| crystal | symmetry | case | theory | calculated electronic band gap [eV] | experiment |
|---|---|---|---|---|---|
| SnTi₂SrO₆ | P4/mmm | - | HSE06 | 2.57 | - |
| KCsGe₂Cl₆ | P4/mmm | at 3 GPa | PBEsol | 0.00 | - |
| ordered CdSe₀.₂₅Te₀.₇₅ | Pmm2 | -4.5% biaxial strain in the (100) plane, other dimensions held | r2SCAN | 1.14 | - |
| FeAsS | P21/c | -3% biaxial strain in the (100) plane, other dimensions held | LDA | 0.81 | unstrained FeAsS (P21/c): band gap = 0.78 eV |